DFT results

formula, space group, system, theory, remark, result, experimental value
Sc2Ru3Co, "R-3m, rhombohedral", "ε_[0001] = -1%, uniaxial", LDA, -, density of electronic states g(E) within roughly 0.2 eV on either side of the Fermi level 0.945 states/eV per atom; max. atomic spin moment m_s 0.093 μB; total energy per atom referenced to zero strain 1.175 meV atom⁻¹; uniaxial normal stress (compression negative) -2.557 GPa, -
HfZrB, "P2_1/m, monoclinic", "P21/m ordering, 54% unlike pairs", optB88-vdW, -, computed bandgap energy 0.0 eV, -
CdBiAsO5, P-1, +1.5% biaxial strain in the (001) plane, PBEsol, doubtful, hole effective mass m_h* harmonically averaged over directions 2.590 m0, -
Sr2SBr2, R-3m, -, r²SCAN+rVV10, -, hole effective mass m_h* harmonically averaged over directions 0.950 m0; shear modulus (VRH average) 11.50 GPa; Hill-averaged Young's modulus 29.23 GPa; single-crystal elastic constant C11 52.43 GPa; single-crystal elastic constant C12 14.40 GPa, -
CoPd2PtS6, "R-3, rhombohedral", -, MACE-MPA-0 (machine-learned potential), -, shear modulus (VRH average) 12.89 GPa; Hill-averaged Young's modulus 36.70 GPa; single-crystal elastic constant C11 135.7 GPa; single-crystal elastic constant C12 78.29 GPa; single-crystal elastic constant C13 58.22 GPa; single-crystal elastic constant C33 89.02 GPa, -
Sr3PtAl2InSb2, "Amm2, orthorhombic", -, r2SCAN, -, average volume per atom 27 A^3/atom, -
Sr4CuAuAs2, "P4/mmm, tetragonal", -, r2SCAN, -, CBM effective mass 0.16 m0, -
Y3Co7Au2, R-3m, -, MACE-MPA-0 (machine-learned potential), without LO-TO splitting, highest Γ-point phonon frequency 201 cm-1, -
Ta3Ni, Pm-3n, -, MS-B86bl, -, density of electronic states g(E) within roughly 0.2 eV on either side of the Fermi level 0.958 states/eV per atom, -
RuAgP, F-43m, -, r2SCAN, -, single-crystal elastic constant C44 31.37 GPa; Poisson's ratio (Voigt–Reuss–Hill average) 0.389; aggregate compressional wave velocity V_P 5.140 km s⁻¹; v_t (polycrystal) 2.188 km s⁻¹; Debye characteristic temperature from elastic data 295.9 K, -
CBr3F3Ge, "C2/m, monoclinic", -, r²SCAN+rVV10, -, computed bandgap energy 3.8 eV, -
2H-cuprous chromite, -, "biaxial ε_∥ = -1.5%, (0001) plane", LDA, -, net spin moment 0.8 μB/atom, -
Nb4Al3, "I4/mmm, tetragonal", "biaxial ε_∥ = -1.5%, (001) plane", PET-OMat-S (machine-learned potential), -, total energy per atom referenced to zero strain 5.571 meV atom⁻¹; mean biaxial stress (tension positive) -3.409 GPa, -
MgZnO2, Cm, -, r2SCAN, -, lattice parameter a 11.75 angstrom; b 3.263 angstrom; unit-cell parameter c 7.621 angstrom; density 4.274 g/cm^3; ⟨d_NN⟩ 1.966 angstrom; β (conventional cell) 103.8 degrees, -
Ru3Pt2NiAl2, "P4/mmm, tetragonal", shear strain of +5.4% between the [001] and [110] directions, LDA, -, density of electronic states g(E) within roughly 0.2 eV on either side of the Fermi level 0.951 states/eV per atom, -
Y5AgSe8, "I-4, tetragonal", shear strain of +3.38% between the [001] and [100] directions, SevenNet-0 (machine-learned potential), -, total energy per atom referenced to zero strain 1.266 meV atom⁻¹; stress in shear 0.483 GPa, -
Cu4Zn5, I4/mmm, +2% biaxial strain in the (001) plane, r2SCAN, -, lattice strain Δd/d_0 of the (001) planes -3.146 %, -
Hg5SeTe4, I-4m2, -, SevenNet-l3i5 (machine-learned potential), -, compression modulus 35 GPa, -
Cs2AgCuBr6, "I4/mmm, tetragonal", -, PET-MAD-S 1.6+D3(BJ) (machine-learned potential), -, average volume per atom 31 A^3/atom, -
MnFe2Pt2Pd5, "P4/mmm, tetragonal", -, BEEF-vdW, -, net spin moment 1.2 μB/atom, -
C6H5ClN2, "P-1, triclinic", at 6 gigapascals, r²SCAN+D3(BJ), -, lowest Γ-point phonon frequency excluding acoustic modes (imaginary reported as negative) 74.02 cm-1, -
Fe2PdPtTe8, "C2/m, monoclinic", "biaxial ε_∥ = +1%, (001) plane", PBEsol, -, lattice strain Δd/d_0 of the (001) planes -0.763 %, -
rhombohedral vanadium sesquioxide, -, at 6 gigapascals, PBEsol, -, density of electronic states g(E) within roughly 0.2 eV on either side of the Fermi level 0.319 states/eV per atom; degree of spin polarisation around E_F 14.68 %; max. atomic spin moment m_s 1.001 μB, V2O3 (R-3c) at ambient pressure: ordered moment 1.2 μB (for V)
Re3Ir, "Pm-3m, cubic", "biaxial ε_∥ = -2%, (001) plane", HSE12, -, density of electronic states g(E) within roughly 0.2 eV on either side of the Fermi level 0.438 states/eV per atom; avg. Fermi velocity v_F 8.845 10⁵ m/s, -